First-principles data

LAK on r²SCAN geometries predicts that an H atom (of a hydroxyl; nearest O at 0.993 and 1.66 Å; its O has Ga at 1.88 Å (which has 5 O), Ga at 1.95 Å (4 O); H at 2.00 Å) at an O vacancy with two H 4.0 and 5.8 Å away (charge +2; as one H on metal and a hydroxyl; the missing O was bonded to 3 Ga; the metals nearest to the vacant site are Ga at 2.1 Å, Ga at 2.2 Å, Ga at 2.6 Å, Ga at 2.8 Å and Ga at 3.0 Å) in amorphous In-Ga oxide (In:Ga = 1:5) (remark: such values missed their lab check, which had only other elements; a learned potential made the glass; includes a lasting rearrangement of the glass) has a ²H C_Q of 0.199 MHz and a quadrupolar asymmetry parameter η_Q of 0.02.
r²SCAN on PBEsol geometries predicts that randomly distributed Ti vacancies in hexagonal Ti5Si3 (pentatitanium trisilicide) (P63/mcm) (10% of Ti sites or 6.2 defects per 100 total sites, initial magnetic moments parallel) (remark: some moments ended antiparallel, which may not be the lowest order; this functional tends to overestimate metals' moments; relaxed without spin) has a magnetic moment magnitude averaged over atoms of 0.03 μB and a highest absolute value of the atom-resolved magnetic moments m_i of 0.47 μB.
RPBE on r²SCAN geometries predicts that dissolved Rh in TaN (P-6m2) (rich limits set by the pure elements or spontaneous vacancies, ignoring other compounds) (remark: the same calculation in r2SCAN missed its lab check) has an activation energy for Ta-vacancy-mediated diffusion at equilibrium under Ta-rich conditions, referenced to the most stable site of 5.56 eV, an activation energy for N-vacancy-mediated diffusion at equilibrium under Ta-rich conditions, referenced to the most stable site of 8.27 eV, an activation energy for Ta-vacancy-mediated diffusion at equilibrium under N-rich conditions, referenced to the most stable site of 3.67 eV and an activation energy for N-vacancy-mediated diffusion at equilibrium under N-rich conditions, referenced to the most stable site of 13.94 eV.
RPBE//rev-vdW-DF2 predicts that the reaction HCl* → Cl* + H* on Ir(111) precovered with 7.8 Cl per nm² (1.03 nm² cell) (remark: the search may have missed a lower arrangement of the layer) has a forward activation barrier from the adsorbed reactant of 1.19 eV, a reverse activation energy relative to the separately adsorbed products of 0.61 eV and an apparent activation energy relative to the gas-phase reactant of 1.26 eV.